We ran PBEsol on cubic Be1 Mg3 Po4 (P4̄3m) and found that its bulk elastic modulus is 35 GPa. When hexagonal Cu3 La1 (P6₃/mmc) is calculated with r²SCAN, the bulk elastic modulus is 75 GPa. When triclinic As1 In2 Na2 P1 (P1̄) is calculated with r²SCAN, the bulk elastic modulus is 33 GPa. When monoclinic Co2 Si4 Zr3 (C2/m) is calculated with PBEsol, the bulk elastic modulus is 171 GPa. We ran MACE-MPA-0 (machine-learned potential) on tetragonal Cd4 O2 Se1 Te1 (I4̄) and found that its bulk elastic modulus is 57 GPa. We ran PBEsol on rhombohedral Cs3 F4 In1 (R3m) and found that its bulk elastic modulus is 21 GPa. When monoclinic Mg6 S1 Se5 (C2/m) is calculated with N12, the bulk elastic modulus is 66 GPa. We ran EAM (force field) on trigonal Al3 Cu1 Ni1 (P3m1) and found that its bulk elastic modulus is 88 GPa. We ran PBEsol on tetragonal Cu1 Ru4 Ti5 (P4/m) and found that its bulk elastic modulus is 212 GPa. When V2RuIrRh8 (C2/m) is calculated with PBEsol, the bulk elastic modulus is 295 GPa. We ran MACE-MPA-0 (machine-learned potential) on TiVRhGa (F-43m) and found that its bulk elastic modulus is 184 GPa. We ran HSE06+D3(BJ) on Ga4SeS3 (Cm) and found that its bulk elastic modulus is 40 GPa. When Sr2AlGeAs (P21/m) is calculated with PET-OMAD-S (machine-learned potential), the bulk elastic modulus is 31 GPa. We ran PBEsol on MgSc5Zn4 (P4/mmm) and found that its bulk elastic modulus is 71 GPa. When orthorhombic Au2 Nb3 V1 (Amm2) is calculated with PET-OMat-S (machine-learned potential), the bulk elastic modulus is 167 GPa. We ran PET-OMat-S (machine-learned potential) on orthorhombic Ag4 Cu1 Ir1 Ni6 (Imm2) and found that its bulk elastic modulus is 152 GPa. When monoclinic Ca1 La1 O4 (Cm) is calculated with MACE-MPA-0 (machine-learned potential), the bulk elastic modulus is 73 GPa. When Ta (Im-3m) is calculated with SevenNet-0 (machine-learned potential), the bulk elastic modulus is 198 GPa. Measurements on it find a bulk modulus of 194 GPa (isothermal, pressure derivative fixed from ultrasonics, diamond anvil cell XRD). We ran PET-OMat-S (machine-learned potential) on rhombohedral Ge1 Ni2 Sr1 (R3̄m) and found that its bulk elastic modulus is 69 GPa. We ran PBEsol on BeZnSe2 (Pmc21) and found that its bulk elastic modulus is 72 GPa. We ran SevenNet-0 (machine-learned potential) on Y5P4S (I4/m) and found that its bulk elastic modulus is 89 GPa. We ran r2SCAN+D3(BJ) on monoclinic Sb4 Se5 Te1 (Cm) and found that its bulk elastic modulus is 33 GPa. When tetragonal Ca1 Mg8 Rh4 (I4/mmm) is calculated with PBEsol, the bulk elastic modulus is 78 GPa. We ran PBEsol on MgLa3Al2 (P4/mmm) and found that its bulk elastic modulus is 45 GPa.